Simulation summary

## ordered Hg0.8Zn0.2Se0.4Te0.6 (R3m), biaxial ε∥ = -2%, (11-20) plane
DFT-LDA results
theoretical band gap: 0.0 eV